DFT results

Within transition-state theory on HSE06-D3(BJ)//r²SCAN+rVV10, the reaction Hf(NMe2)4 → HfC8H24N4(H)* (in which the surface's O-H bond parts, with what it took from the surface in brackets; Hf(NMe2)4 = tetrakis(dimethylamido)hafnium) at a full inhibitor layer of butanoic acid (bound by nPrCOOH + OH* → C4H7O2* + H2O; 5.0 per nm²), less one molecule per cell, on amorphous HfO2 with 6.7 OH per nm² (1.19 nm² cell, gas at 10 Pa) (remark: not checked against measurements; a product has no bond to the surface, and might desorb; one patch of a glass that a learned potential made; the product can fall back, so it assumes a further step that takes 1 s; with estimated vibrations) is found to have a lg(r_net / s⁻¹) per site, competing pathways excluded, T = 150 °C of -23.7, a lg(r_net / s⁻¹) per site, competing pathways excluded, T = 250 °C of -23.2 and a lg(r_net / s⁻¹) per site, competing pathways excluded, T = 350 °C of -22.8.